Simulation summary

Compound; Symmetry; Method; Result
ErAlGe; Cmcm, #63; r2SCAN; "abs(C_Q) for Ge 28.6 MHz; highest Ge NQR frequency 4.71 MHz"
La2ZnVO6; P2_1/c, #14; r²SCAN+U; "abs(C_Q) for Zn 4.28 MHz; highest Zn NQR frequency 1.26 MHz; zz component of the V electric-field-gradient tensor in its principal axis system 5.34 ×10²¹ V/m²; electric field gradient asymmetry η at the vanadium nucleus 0.17; abs(C_Q) for V 6.72 MHz; highest V NQR frequency 1.43 MHz"